Computed values

1. tetragonal lanthanum vanadate, (110) surface, t_film = 7.9 Å: HSE06 electron affinity 3.76 eV
2. tetragonal Sr2ZrTiO6 (space group I4/m), (100) surface, t_film = 5.6 Å: PBE electron affinity 1.73 eV
3. monoclinic Sn2SSe3 (space group Pc), two-dimensional (2D) nanosheet, 2L: r2SCAN (remark: doubtful) electron affinity 5.16 eV
4. monoclinic GeTi2O6 (space group C2), (001) surface, t_film = 5.9 Å: PBE electron affinity 3.59 eV
5. Mo3SeS5 (space group Cm), sheet, 1 layer: HSE06@PBE (remark: doubtful) electron affinity 3.48 eV
6. rhombohedral Al2PAs (space group R3m), (11-20) surface, t_film = 5.9 Å: LDA electron affinity 5.20 eV
7. AlSb (space group F-43m), (110) surface, 15.2 Å film: HSE06 electron affinity 4.13 eV [measured: electron affinity 3.65 eV (single crystal, (110) face, photoelectric threshold minus gap)]
8. silica, (001)-oriented film, approximately 9 Å thick, with Se on the outermost O sites: PBE electron affinity 4.05 eV
9. SnGeSb4Te2Se6, two-dimensional (2D) nanosheet: PBE electron affinity 4.74 eV
10. antifluorite magnesium plumbide, (111) surface, t_film = 4.0 Å: PBEsol electron affinity 3.54 eV
11. trigonal In2SeS (space group P3m1), two-dimensional (2D) nanosheet, 3L: r2SCAN+D3(BJ) (remark: doubtful) electron affinity 4.75 eV
12. 3C-silicon carbide (space group F-43m), (110) surface, slab thickness 4.6 Å, H-passivated: PBE electron affinity 2.56 eV
13. Sb2S3 (space group C2/m), sheet, 1 layer: r2SCAN+rVV10 electron affinity 4.73 eV
14. ZrHfO4 (space group P2/c), (001) surface, 5.3 Å film: PBEsol electron affinity 2.16 eV
15. hexagonal gallium(III) selenide (space group P6122), (0001) surface, t_film = 16.0 Å: PBEsol electron affinity 4.86 eV
16. monoclinic BiSbSeTe2 (space group C2/m), two-dimensional (2D) nanosheet, 2L: LDA electron affinity 4.74 eV
17. rhombohedral Mg2AsCl (space group R3m), (11-20) surface, t_film = 8.7 Å: HSE06 electron affinity 4.10 eV
18. rhombohedral LaYGeI2 (space group R3m), two-dimensional (2D) nanosheet, 1-layer slab: PBE+D3(BJ) (remark: doubtful) electron affinity 4.34 eV
19. monoclinic AgAsO2 (space group C2), (001) surface, t_film = 12.6 Å: r2SCAN electron affinity 2.69 eV
20. Hf4PtS8Se2, two-dimensional (2D) nanosheet: RPBE electron affinity 4.92 eV
21. BiSb3Se2Te4 (space group Pm), sheet, 2 layers: PBE+rVV10L electron affinity 4.48 eV
22. chalcopyrite zinc germanium arsenide, (110) surface, t_film = 4.1 Å: PBEsol electron affinity 4.35 eV [measured: ZnGeAs2 (chalcopyrite, I-42d): electron affinity 4.2 eV]
23. lithium chloride, (110)-oriented film, approximately 7 Å thick, with Cu on the outermost Li sites: PBE electron affinity 4.10 eV
24. rhombohedral RbKCl2 (space group R-3m), (11-20) surface, t_film = 4.5 Å: PBE0@PBE electron affinity 0.88 eV